Calculated properties

## AlBNP (Pmc21)
PET-OMAD-S (machine-learned potential) results
volume: 11 Å³ per atom

## LuCuGe (P63/mmc)
PBEsol results
volume: 17 Å³ per atom